Calculated properties

formula  case  theory  remark  result
wurtzite GaN with Ca on 33.3% of the cation sites and Ta on 16.7% of the cation sites  stress-free, one quasi-random Ga24Ca16Ta8N48 cell, single domain  LDA  the same calculation in r2SCAN+rVV10 missed its lab check; uncertain, as one strain is very soft  piezoelectric modulus d31 -10.3 pm/V; piezoelectric modulus d15 -7.0 pm/V
Al0.67Sc0.33N (wurtzite), Zn content 8.33% and Ti content 8.33% of cation sites  zero external stress, random alloy modelled by one Al24Sc16Ti4Zn4N48 SQS, no domain walls  LDA  the same calculation in r2SCAN+rVV10 missed its lab check; uncertain, as one strain is very soft  piezoelectric modulus d31 -55.6 pm/V; piezoelectric modulus d15 -1.9 pm/V
Hf0.75Zr0.25O2:La (Pca2₁, 12.5% cation-site substitution, 3.12% of O sites vacant for charge balance)  fully relaxed (zero stress), one Hf21Zr7La4O62 SQS realization, single ferroelectric domain, Voigt axes 1 ∥ long lattice vector and 3 ∥ P counted from fluorite  r²SCAN+rVV10  not checked against measurements; uncertain, as one strain is very soft  piezoelectric modulus d31 -4.9 pm/V; piezoelectric modulus d32 -4.1 pm/V; piezoelectric modulus d15 2.5 pm/V; piezoelectric modulus d24 8.3 pm/V
Sc- and V-codoped o-ZrO2 (Pca2₁), Sc at 9.38% and V at 9.38% of the cation sublattice  fully relaxed (zero stress), one Zr26Sc3V3O64 SQS realization, single ferroelectric domain, Voigt axes 1 ∥ long lattice vector and 3 ∥ P counted from fluorite  r²SCAN+rVV10  not checked against measurements  piezoelectric modulus d31 -2.2 pm/V; piezoelectric modulus d32 -1.8 pm/V; piezoelectric modulus d15 7.6 pm/V; piezoelectric modulus d24 5.0 pm/V
Sn-doped wurtzite Zn0.67Mg0.33O with Sn on 2.08% of cation sites and charge-compensating vacancies on 2.08% of cation sites  zero external stress, random alloy modelled by one Zn30Mg16SnO48 SQS, no domain walls  r²SCAN+rVV10  this method missed its lab check; uncertain, as one strain is very soft; linear only in small strains  piezoelectric modulus d31 -21.5 pm/V; piezoelectric modulus d15 -9.9 pm/V
AlN (wurtzite), Ca content 33.3% and Ta content 16.7% of cation sites  zero external stress, random alloy modelled by one Al24Ca16Ta8N48 SQS, no domain walls  LDA  the same calculation in r2SCAN+rVV10 missed its lab check; uncertain, as one strain is very soft  piezoelectric modulus d31 -24.1 pm/V; piezoelectric modulus d15 -3.7 pm/V
wurtzite Al0.67Sc0.33N co-doped with Be on 8.33% of cation sites and O on 8.33% of anion sites  zero external stress, random alloy modelled by one Al28Sc16Be4N44O4 SQS, no domain walls  r2SCAN  the same calculation in r2SCAN+rVV10 missed its lab check; uncertain, as one strain is very soft  piezoelectric modulus d31 -7.0 pm/V; piezoelectric modulus d15 -2.0 pm/V
polar orthorhombic (Pca21) ZrO2 with Tm on 12.5% of the cation sites and compensating vacancies on 3.12% of the O sites  stress-free, one quasi-random Zr28Tm4O62 cell, single domain, axis 1 the long one and 3 along the polarization as counted from fluorite  HSE06  not checked against measurements; the polar phase is strongly distorted  piezoelectric modulus d31 1.1 pm/V; piezoelectric modulus d32 -1.7 pm/V; piezoelectric modulus d15 7.0 pm/V; piezoelectric modulus d24 16.7 pm/V
charge-compensated Y/Si co-doped polar orthorhombic ZrO2 (Pca2_1) with Y on 6.25% and Si on 3.12% of cation sites and vacancies on 1.56% of O sites  fully relaxed (zero stress), one Zr29Y2SiO63 SQS realization, single ferroelectric domain, Voigt axes 1 ∥ long lattice vector and 3 ∥ P counted from fluorite  LDA  not checked against measurements  piezoelectric modulus d31 2.3 pm/V; piezoelectric modulus d32 -3.3 pm/V; piezoelectric modulus d15 3.6 pm/V; piezoelectric modulus d24 13.8 pm/V
AlN (wurtzite), Li content 16.7% and Ta content 16.7% of cation sites  zero external stress, random alloy modelled by one Al32Li8Ta8N48 SQS, no domain walls  PBEsol  the same calculation in r2SCAN+rVV10 missed its lab check; uncertain, as one strain is very soft  piezoelectric modulus d31 -29.4 pm/V; piezoelectric modulus d15 -1.3 pm/V
Sc- and P-codoped o-HfO2 (Pca2₁), Sc at 9.38% and P at 9.38% of the cation sublattice  fully relaxed (zero stress), one Hf26Sc3P3O64 SQS realization, single ferroelectric domain, Voigt axes 1 ∥ long lattice vector and 3 ∥ P counted from fluorite  PBEsol  not checked against measurements  piezoelectric modulus d31 -4.9 pm/V; piezoelectric modulus d32 -4.1 pm/V; piezoelectric modulus d15 -3.3 pm/V; piezoelectric modulus d24 9.6 pm/V